DFT results

the Pd$_3$Pt (11$\bar{2}$0) surface in P$\bar{6}$m2 (film 6.8 angstroms in thickness) was studied in HSE06 (remark: doubtful: it includes the strain energy of another functional's geometry), where its surface energy equals 1.59 J/m2. Within PBEsol, ordered ZrTe$_{1.5}$Se$_{0.5}$ in Cm is found to have a density of states within about 0.4 eV of the Fermi level of 0.306 states/eV per atom, a shear modulus (Hill average) of 39.48 GPa, a Young's modulus (Hill average) of 100.5 GPa, a highest zone-centre vibration of the computed cell of 224.0 cm⁻¹, an energy of mixing from ZrTe2 and ZrSe2 in the C2/m structure of -7.602 meV/atom and a Poisson's ratio (Hill average) of 0.273. Within r2SCAN+rVV10, Al substituting for Ni in PtPdNi2Si2 in P4mm (1 in 8) is found to have a substitution energy of 1.94 eV. the Al$_2$As$_4$Ga$_3$P (010) surface in Cm (film 4.0 angstroms in thickness) was studied in LDA, where its ionization energy equals 5.69 eV. Within WC, the Cu$_3$Sn (0001) surface in P6$_3$/mmc (film 8.5 angstroms in thickness) is found to have a density of states within about 0.2 eV of the Fermi level of 0.282 states/eV per atom. Within PBEsol, the (10-11) surface of Zr6Fe7 in R-3m (8.5 Å film) is found to have a surface energy of 2.43 J/m2. Within MS-B86bl, substitutional Se on the Sb site (Se$_\text{Sb}$) (next to 1 Al and 3 In) in Al$_5$InP$_4$Sb$_2$ in P3m1 (1/6 substitution) is found to have a density of states within about 0.4 eV of the Fermi level of 0.171 states/eV per atom. Within r2SCAN+SOC, the ordered Ta$_{0.2}$Nb$_{0.8}$Mn (101) surface in P4/mmm (film 11.9 angstroms in thickness) is found to have a work function of 3.77 eV. the Mo$_3$Ta$_4$ (11$\bar{2}$0) surface in R3m (film 4.5 angstroms in thickness) was studied in HSE06 (remark: doubtful: it includes the strain energy of another functional's geometry), where its surface energy equals 2.91 J/m2. Within HSE06, substitutional W on the Ge site (W$_\text{Ge}$) in Ge$_3$Hf$_5$ in P6$_3$/mcm (1/12 substitution) (remark: doubtful) is found to have a substitution energy of 3.00 eV. Neutral antisite S on the Se sublattice (S$_\text{Se}$) (site 1 of 7) in Cd$_6$SSe$_7$Zn$_2$ in P3m1 (calculated in a cell of 48 atoms) was studied in HSE06, where its mean outward shift of the defect site's first shell of neighbours equals -0.089 Å and its largest shift of a host atom equals 0.093 Å. AsBaCaP in P3m1 was studied in r²SCAN, where its volume equals 30.3 Å³/atom.